Crystal, Case, Method, Remark, Result
"bare cubic TaN(100), distorted", "C atom (in C5H7O; bonded to 3 H and C; one of 2 alike) of reacted acetylacetone (enol) (split into C5H7O (on Ta) and OH (on Ta)), coverage 0.65 per nm²", r2SCAN ΔSCF on r2SCAN+rVV10 geometries, "its lab check passed, but had no case like this; the thin slab distorts; the surface is metastable, as it has a lower form; the slab is probably too thin, so it may be 0.4 eV off; other products may be lower", "core-level C 1s binding energy (from the Fermi level, calibrated to one measured line) 284.79 eV"
OH-terminated amorphous SiO2 (4.1 OH nm⁻²), "C atom (in a molecule with no bond to the surface; bonded to H, 2 C and Mo; one of 12 alike) of intact adsorbed Mo(C6H6)2, coverage 0.69 per nm²", r2SCAN ΔSCF on r2SCAN+rVV10 geometries, "its lab check passed, but had no case like this; one small patch, and a learned potential made the glass; the surface is metastable, as it has a lower form", "core-level C 1s binding energy (from the vacuum level of the adsorbate-free surface, calibrated to one measured line) 290.06 eV"